Simulation summary

a T-phase (P42/nmc) ZrO2 (110) film with 8 layers of metal ions and vacuum on both sides (indexed in a 3.6 × 3.6 × 5.2 Å basis, double-sided H2O adsorption, 2 per side per 26 Å² cell) was studied in one-shot HSE06 on r2SCAN+rVV10 orbitals and geometries (remark: not checked against measurements; sensitive to the arrangement of H), where its Δ(E_vac − E_VBM) relative to the bare film (bulk VBM, mean of the two faces) equals -2.05 eV.
a T-phase (P42/nmc) Hf0.5Zr0.5O2 (001) film with 6 layers of metal ions and vacuum on both sides (3.6 × 3.6 × 5.2 Å cell setting, Hf/Zr ordered in alternate layers, substitutional NH on 1 O site(s) per 26 Å² of each surface) was studied in one-shot HSE06 on r2SCAN+rVV10 orbitals and geometries (remark: not checked against measurements; sensitive to the arrangement of H), where its Δ(E_vac − E_VBM) relative to the bare film (bulk VBM, mean of the two faces) equals -0.99 eV.
Within one-shot HSE06 on r2SCAN+rVV10 orbitals and geometries, an unsupported 2-cation-layer (111) slab cleaved from ferroelectric o-HfO2 (Pca21) (polar axis: c, cell area: 45 Å², adsorbed H2O: 4 per face, H⁺ moved from positive to negative face: 1) (remark: not checked against measurements; some molecules are loosely bound and turn easily; sensitive to the arrangement of H) is found to have a Δ(E_vac − E_VBM) relative to the bare film (bulk VBM, mean of the two faces) of -1.71 eV.